PBEsol predicts that ZrTiMn2Co2 (Imm2) (1 + 1 superlattice) has an average distance between Co and its 6 nearest neighbours of 2.410 Å.